Calculated properties

Within RPBE, B substitution for Si at the Si-terminated CoSi2(111) ∥ N-terminated wurtzite AlN(000-1) CSL interface (solute coverage 1 atom per 1.10 nm², 9:13 coincidence cell, 13.9° rotation, AlN strained 0.7% and 0.7%) (remark: the same calculation in r2SCAN missed its lab check; an idealized interface, with no sites tried inside the AlN; the conductor would break within itself first) is found to have a Δ(2γ_int) per solute atom in the Rice-Wang model, solute on the CoSi2 fracture surface (negative = embrittling) of 0.88 eV.
the step Zn(N,N'-dimethylacetamidinate)(C2H5)* → Zn(N,N'-dimethylacetamidinate)* + C2H5* on Co(0001) (Me-amd: N,N'-dimethylacetamidinate) was studied in harmonic transition-state theory on optB88-vdW//rev-vdW-DF2 (remark: the same calculation in rev-vdW-DF2 missed its lab check on barriers; an earlier saddle may be higher; a reactant or product has no intact minimum), where its log10 of the reverse rate coefficient in s⁻¹ per surface site at 300 °C, for unit coverages of the reacting species equals 3.8.
the reaction of Ni(CO)4(g) with Al(CH3)3(g) to give NiAl(s), 4 CO(g) and 3 CH3(g) was studied in CCSD(T) with measured sublimation enthalpies and rev-vdW-DF2's formation energy of the solid, where its 298 K reaction enthalpy equals 5.61 eV.
the gas-phase abstraction Sc(N(CH3)2)3 + CH3 → Sc(CH3NCH2)(N(CH3)2)2 + CH4 was studied in PBE0-D3(BJ)//ωB97X-D3(BJ) (remark: the same calculation in ωB97M-V missed its lab check on activation energies), where its Δ‡H at 298 K (doublet PES, referenced to separated reactants) equals -11.7 kJ/mol.
Within r2SCAN ΔSCF on r2SCAN+rVV10 geometries, a surface Al atom (bonded to 3 O, and to C of the adsorbate; 0.1 Å below the adsorbate-free surface's top heavy atom) beside intact adsorbed AlMe3 on bare amorphous Al2O3 (coverage 0.90 per nm²) (remark: its lab check passed, but had no case like this; one small patch, and a learned potential made the glass; its calibration, in a metal, may not carry over; at best metastable, as a reacted form is lower) is found to have an Al 2p3/2 BE (vs. E_vac of the adsorbate-free surface, one-point calibration to experiment) of 79.52 eV.
Within r2SCAN with half a core hole, an O atom (neighbours In at 2.10 Å (which has 6 O), In at 2.13 Å (6 O), In at 2.18 Å (5 O), In at 2.39 Å (4 O); 3.07 Å from the defect) at an O vacancy (charge 0; the missing O was bonded to 4 In; nearest metals In at 1.9 Å, In at 2.2 Å, In at 2.3 Å, In at 2.7 Å and In at 3.9 Å) in amorphous In-Ga-Zn oxide (In:Ga:Zn = 4:1:1) (remark: such values missed their lab check; a learned potential made the glass) is found to have a ΔE_onset (O K-edge XAS, relative to the same atom without the defect) of -1.22 eV and an E_centroid(with defect) − E_centroid(without defect) for the same atom's O K-edge absorption of -0.24 eV.
H2O2(ad) → 2 OH(ad) on Mo(110) ((CH3)3CN precoverage: 2.9 nm⁻²) (cell cross-section 1.75 nm^2) was studied in r2SCAN+rVV10//rev-vdW-DF2 (remark: the same calculation in rev-vdW-DF2 missed its lab check on clean surfaces' barriers; no saddle, as the path falls straight to the products; a reactant or product has no intact minimum), where its highest energy on the proposed pathway, referenced to products adsorbed on separate slabs equals 5.80 eV and its highest energy on the proposed pathway, relative to the vapor-phase reactant equals -0.77 eV.
substitutional Bi on the Ta site in amorphous Ta4N (avg. over sites) was studied in r2SCAN (remark: not checked against measurements; a learned potential made the glass; other atoms move most in some hops; only 2 sites gave a value; sites were chosen for an easy hop of the host's atom), where its energy barrier for hopping into an adjacent Ta vacancy equals 1.14 eV.
Within harmonic transition-state theory on RPBE//rev-vdW-DF2, the reaction Ni(CH2CHCH2)(Cp)* → Ni(CH2CHCH)(Cp)* + H* on Ni/Si-terminated NiSi(111) precovered with 2.6 Si per nm² (cell cross-section 1.16 nm^2) (remark: may be too fast, as any rise to the separated fragments isn't counted) is found to have a log10 of the forward rate coefficient in s⁻¹ at 200 °C of 1.5, a log10 of the forward rate coefficient in s⁻¹ at 300 °C of 3.6 and a log10 of the forward rate coefficient in s⁻¹ at 400 °C of 5.0.
Br at a vacancy trap on the N sublattice of Ta2N (No. 162) (lowest-energy N site) was studied in r2SCAN (remark: not checked against measurements; the lowest interstitial has a host atom off its site, which may take a high barrier to reach; in the undisturbed crystal it would dissolve less, bind to vacancies more strongly and perhaps move faster; the small cell strains the interstitial, raising its energy), where its log₁₀ c_v for 50% Br trapping at 100 °C (c_v in vacancies per host atom) equals -30.9, its log₁₀ c_v for 50% Br trapping at 400 °C (c_v in vacancies per host atom) equals -17.0 and its log₁₀ c_v for 50% Br trapping at 800 °C (c_v in vacancies per host atom) equals -10.5.
Within HSE06 (relaxed in HSE06), interstitial Cl in amorphous Ga-Zn oxide (Ga:Zn = 2:1) (Fermi level at the conduction band minimum, against ½Cl2) (remark: a learned potential made the glass; not checked against measurements) is found to have a site-to-site standard deviation of the formation energy in charge state -1 of 0.50 eV.
Within RPBE on r2SCAN geometries, the recoil ejection of SiBr from the surface of Si(111) with singly terminated top-layer atoms (0.9 per nm² carrying Br instead of H, any others keeping H) (center-of-mass impulse on SiBr along the outward normal, with its Si atom 2.26 Å below the highest atom and 3 Si-Si bonds to the substrate, cell area 1.15 nm², T = 0 K) (remark: the same calculation in r2SCAN missed its lab check on differences between elements' cohesive energies) is found to have an E_removal (neutral SiBr to infinite separation, unrelaxed) of 5.34 eV.
Within harmonic transition-state theory on rev-vdW-DF2, N2H4(a) → NH2NH(a) + H(a) on Ru(10-15) precovered with 2.2 trimethylenemethane/nm² (1.35 nm² cell, tmm: trimethylenemethane) (remark: this method missed its lab check on clean surfaces' barriers; the layer rearranges into a lower form than its reference; the layer has a lower arrangement that the search missed; counts from the reactant's rearranged layer; the search may have missed a lower arrangement of the layer) is found to have a log10 of the forward rate coefficient in s⁻¹ at 200 °C of 9.0, a log10 of the forward rate coefficient in s⁻¹ at 300 °C of 9.8, a log10 of the forward rate coefficient in s⁻¹ at 400 °C of 10.3 and a log10 of the reverse rate coefficient in s⁻¹ per surface site at 300 °C, for unit coverages of the reacting species of 4.6.
Sn–O bond cleavage in the tin silicate cluster model SnF3–OSi(OH)3 by HF with H3O⁺ in aqueous solution (explicit solvation by 3 extra waters, 1 molar etchant in preassociated form, bond from metal to entering group formed first) was studied in ωB97M-V/SMD//B3LYP-D4 (remark: this method missed its lab check; the metal has fewer neighbors than in many solids, so may react far more easily than its film; the metal may hold too few waters; ωB97M-V's barriers on metals are below measured ones; forms with a further bridge, which can be much lower, were left out), where its gas-phase electronic contribution to the activation free energy at 25 °C equals 51.5 kJ/mol, its continuum solvation contribution to the Gibbs energy of activation at 25 °C equals -12.7 kJ/mol, its ZPE contribution to ΔG‡ at 25 °C equals -7.8 kJ/mol, its thermal enthalpy term in the activation free energy at 25 °C equals 0.7 kJ/mol and its entropic component of the activation free energy (−TΔS, 25 °C) equals -0.5 kJ/mol.
Within HSE06 ΔSCF on r2SCAN geometries, the N_{As}-Mg_{Ga} complex in zinc-blende GaAs (charge -1, atom: Mg with 1 N at 2.12 Å and 3 As at 2.62 Å, part of the defect) (remark: such values missed their lab check, which had only other elements; one k-point can split like atoms by about 0.3 eV; the frozen core may make Mg's shifts 10 to 20% too large) is found to have a Mg 2p core-level binding energy shift relative to substitutional Mg on the Ga site in charge state -1 of 0.66 eV.
Within ωB97X-D3(BJ), the gas-phase RhCl3 + SiHCl3 silylation product complex before separation into Rh(SiCl3)Cl2 and HCl (calculated as a singlet) is found to have a distance between the Rh and Cl atoms whose bond is broken in the reaction of 2.44 angstrom, a bond order (Mayer) of the Rh–Cl bond broken on going from reactants to products of 0.50, a distance between the H and Si atoms whose bond is broken in the reaction of 3.65 angstrom, a bond order (Mayer) of the H–Si bond broken on going from reactants to products of 0.00, a Rh-Si internuclear distance for the bond formed in going from reactants to products of 2.21 angstrom and a Mayer bond index of the Rh-Si bond that the reaction creates of 1.07.
The Ti_{Hf}-C_{O} complex in monoclinic HfO2 (charge +1, spin 1/2, on the O site with 3 Hf at a mean 2.08 Å, about C1 symmetry, nucleus: O with 3 Hf at 2.03 to 2.13 Å, 2.82 Å from the atom with the most spin) was studied in DD-PBE0 on HSE06 geometries (remark: this charge is never the stable one), where its a_iso(¹⁷O) equals -17.1 MHz, its A_dip(¹⁷O) (A∥ = A_iso + 2A_dip) equals -4.71 MHz, its ¹⁷O nuclear quadrupole coupling e²Qq/h equals 0.85 MHz and its local spin population from Voronoi analysis equals 0.034 electrons.
Within harmonic transition-state theory on r2SCAN+rVV10//rev-vdW-DF2, the reaction SiH(CH3)3* → SiH(CH3)2* + CH3* on Ir(111) precovered with 7.8 CH3 per nm² (1.03 nm² cell) (remark: the same calculation in rev-vdW-DF2 missed its lab check on clean surfaces' barriers; only an estimate, as no saddle converged; may be too fast, as any rise to the separated fragments isn't counted) is found to have a log10 of the forward rate coefficient in s⁻¹ at 200 °C of -18.6, a log10 of the forward rate coefficient in s⁻¹ at 300 °C of -13.5, a log10 of the forward rate coefficient in s⁻¹ at 400 °C of -9.8 and a log10 γ (reaction probability per gas-phase collision with the surface, no blocking by the layer, 300 °C) of -26.0.
Within RPBE//r2SCAN+rVV10, a neutral O atom on P's site in bare InP(110) surface (periodic surface cell, 1.47 nm²) (remark: r2SCAN+rVV10 missed its lab check) is found to have an E(top layer) − E(layer 6) of -0.63 eV, an E(layer 2) − E(layer 6) of -0.20 eV, an E_seg(6→3), negative = favourable of 0.05 eV and a fourth-layer segregation energy, referenced to the sixth layer, negative if favourable of -0.04 eV.
Within r2SCAN on r2SCAN+rVV10 geometries, a surface O atom (bonded to 2 Ta, and to Ti of the adsorbate; 2.6 Å below the adsorbate-free surface's top heavy atom) beside the adsorbed product of the step O-H* + Ti(OiPr)4 → O-Ti(OiPr)3* + iPrOH on amorphous Ta2O5 with 4.7 OH per nm² (coverage 0.79 per nm²) (remark: one small patch, and a learned potential made the glass; the surface is metastable, as it has a lower form; the product may have lower forms) is found to have a Bader effective charge of oxygen in the ground state of -1.18 e and a Q_Bader of O (final state, incl. core-hole charge) of -0.73 e.
Within LDA, Be/Si co-doped zinc-blende GaN (8.33% Be and 8.33% Si, as fractions of cation sites) (zero pressure, one Ga40Be4Si4N48 SQS) (remark: not checked against measurements) is found to have an energy relative to the wurtzite phase of -12.0 meV per formula unit.
Within transition-state theory on RPBE//r2SCAN+rVV10, the reaction O-GeCl3* + H2O → O-GeCl2(OH)* + HCl (co-reactant's ligand exchange; following O-H* + GeCl4 → O-GeCl3* + HCl; the grafted Ge is bonded to one O of the surface) on (101) face of α-cristobalite (SiO2) bearing 4.9 single silanols (≡Si–OH) per square nanometre (slab area 1.63 nm² per cell) (remark: r2SCAN+rVV10 missed its lab check on barriers) is found to have a base-10 logarithm of the forward reaction rate (s⁻¹ per vacant site) for the gaseous reactant at 1 Torr and 100 °C of -9.5, a base-10 logarithm of the forward reaction rate (s⁻¹ per vacant site) for the gaseous reactant at 1 Torr and 200 °C of -7.5, a base-10 logarithm of the forward reaction rate (s⁻¹ per vacant site) for the gaseous reactant at 1 Torr and 300 °C of -6.2, a base-10 logarithm of the forward reaction rate (s⁻¹ per vacant site) for the gaseous reactant at 1 Torr and 400 °C of -5.2, a log10 of the rate constant (s⁻¹) for reaction from the adsorbed state at 100 °C of -3.1 and a log10 of the rate constant (s⁻¹) for reaction from the adsorbed state at 200 °C of -0.2.
SiH2I2(ads) → SiHI2(ads) + H(ads) on Si-terminated Mo3Si(110), CO-precovered at 3.0 nm⁻² (cell cross-section 1.35 nm^2) was studied in harmonic transition-state theory on rev-vdW-DF2 (remark: this method missed its lab check on clean surfaces' barriers; it may split as it lands), where its log10 of the forward rate coefficient in s⁻¹ at 200 °C equals 12.3, its log10 of the forward rate coefficient in s⁻¹ at 300 °C equals 12.5 and its log10 of the forward rate coefficient in s⁻¹ at 400 °C equals 12.6.
Within r2SCAN on r2SCAN+rVV10 geometries, R3m γ-InSe with 6.25% Zn_In (Zn concentration 1.1×10²¹ cm⁻³) (no SOC, bulk layered, periodic neutral dopants at the undoped r2SCAN+rVV10 lattice constants, 3m site beside 3 Se and 1 In, lower half of the layer in z) (remark: the same calculation in HSE06 missed its lab check; another form is close in energy, and other methods may prefer it) is found to have an optical band gap widening of 0.635 eV.
Within LC-ωPBE-D3(BJ)/SMD//B3LYP-D4, the aqueous cleavage of the Si-Ge bond of Si(OH)2-Ge on an edge of a ten-atom cage cut from silicon and capped with H, as on a (100) face, with Si elsewhere (a cluster model of SiGe) by F⁻ (3 further explicit waters, etchant at 1 mol/L, associative path) (remark: this method missed its lab check; the change with temperature is unreliable; ωB97M-V's barriers for Ge and SiGe are far above those from measured etch rates) is found to have a per-bond log10 TST rate (rate in s⁻¹) for 1 M etchant at T = 80 °C of 3.9.
The N knock-on in Si2N2O (Si2N2O-type structure (a > b > c), 3 Si neighbours, 200 atoms, 0 K, knock-on launched ≈3° from [100], 59° off the nearest bonded-neighbour direction, 1.1 Å impact parameter with the O atom 2.5 Å ahead) was studied in r2SCAN molecular dynamics (remark: this method missed its lab check in oxides; from the kinematics of one head-on collision with a free atom), where its threshold H ion energy for any lasting displacement damage equals 71.9 eV, its threshold He ion energy for any lasting displacement damage equals 26.0 eV, its threshold B ion energy for any lasting displacement damage equals 18.3 eV, its threshold F ion energy for any lasting displacement damage equals 18.4 eV, its threshold Ar ion energy for any lasting displacement damage equals 23.4 eV and its threshold As ion energy for any lasting displacement damage equals 33.9 eV.
Within r2SCAN, a Ga atom (bonded to 4 O; 3.74 Å from the defect) at an O vacancy holding one H (charge +1; as H on metal; the missing O was bonded to 2 Ga and 1 Zn; nearest metals Ga at 1.9 Å, Ga at 1.9 Å, Zn at 2.3 Å, Zn at 3.6 Å and Zn at 3.7 Å) in In-Ga-Zn oxide (amorphous, 1:4:1 metal atomic ratio) (remark: not checked against measurements; a learned potential made the glass; without the cell's charged background, about 0.2 eV higher per unit of positive charge; with the core hole its sign may differ) is found to have a ΔE_B(Ga 1s, initial state) with respect to the pristine-film Ga average of 0.42 eV and an initial-state Ga 1s core-level shift (CLS) from the same atom's binding energy in the pristine structure of 0.10 eV.
gaseous WCl5(OtBu) (name: (tert-butoxo)pentachlorotungsten) was studied in ωB97M-V//ωB97X-D3(BJ) (remark: not checked against measurements; the ion is at best metastable), where its adiabatic IP equals 9.45 eV.
the elementary step H2O* ⟶ OH* + H* on a Rh(211) surface precovered with hexafluoroacetylacetonate at 1.7 nm⁻² (1.78 nm² cell, hfac: hexafluoroacetylacetonate) was studied in r2SCAN+rVV10//rev-vdW-DF2 (remark: the same calculation in rev-vdW-DF2 missed its lab check on clean surfaces' barriers; the layer rearranges into a lower form than its reference; the layer has a lower arrangement that the search missed; counts from the reactant's rearranged layer; the search may have missed a lower arrangement of the layer; the slab's lower magnetic state isn't used), where its forward activation barrier from the adsorbed reactant equals 1.17 eV.
An O atom (bonded to 4 In at 2.09 to 2.25 Å) in amorphous In-Ga-Zn oxide (In:Ga:Zn = 10:1:1) (defect-free, quenched sample 5) was studied in r2SCAN (remark: such values missed their lab check; a learned potential made the glass), where its ¹⁷O quadrupolar coupling constant C_Q equals -2.13 MHz and its electric field gradient asymmetry parameter equals 0.64.
gaseous CBrI (name: bromoiodomethylene) was studied in binary-encounter-Bethe (BEB) theory on G0W0 levels//ωB97X-D3(BJ) (remark: this method missed its lab check), where its maximum of the total ionization cross section σ_ion(E) for electron collisions equals 11.7 Å².
Ni (No. 225) (pure shear stress on the (110) plane in the [001] direction) was studied in RPBE (remark: the same calculation in PBEsol missed its lab check; in PBEsol an instability sets in before the peak), where its ideal shear strength (first maximum of the true stress) equals 24.8 GPa.